Within r²SCAN+rVV10, the reaction MoO2Br2 → MoO2Br* + Br* at a full inhibitor layer of bis(dimethylamino)dimethylsilane (bound by SiMe2(NMe2)2 → SiC4H12N* + C2H6N*; 1.3 per nm²), less one molecule per cell, on W (110), bare (1.48 nm² cell) (remark: an unconfirmed saddle; other bonds change too) is found to have an interatomic distance between the reacting molybdenum and bromine atoms at the transition state of 2.66 Å and an interatomic distance between the reacting bromine and tungsten atoms at the transition state of 3.20 Å.